First-principles data

DFT (LDA) gives Sn2IrEu (Cmcm) a maximum local magnetic moment of 6.64 μB, a magnetisation μ0M of 0.00 T, an abs(P(EF)) of 0.0 % and an energy gain of the FM state over the most stable alternative spin configuration of -2 meV per magnetic atom. DFT-HSE06 gives NaKRb2S4 (C2) a computed electronic band gap of 3.1 eV. DFT-r2SCAN gives Y4IrGe3 (Pmm2) a mass density of 7.04 g/cc, an E_compound − E_competing phases of 62 meV per atom, an E_coh of 5.35 eV atom⁻¹ and a density of states at the Fermi energy of 0.62 per eV per atom. DFT-PBE predicts that CeCs2I6 (P4/mnc) has a volume of 51 Å3/atom. r²SCAN+U predicts that CoNiF5 (C2) has a maximal altermagnetic spin-splitting energy of 0.17 eV, a mean altermagnetic band splitting of 0.024 eV and an energy gain of the most stable altermagnetic configuration over the lowest non-altermagnetic one of 2.4 meV per magnetic atom. DFT-r2SCAN gives NaNi2O4 (C2/m) (no spin) a volume of 11 Å3/atom. DFT-r2SCAN gives 1144-type Fe4CaCsAs4 a shear modulus G of 24 GPa and a Young's modulus of 61 GPa. DFT-HSE06 gives Cu2BaGeO4 (I222) a volume of 15 Å3/atom.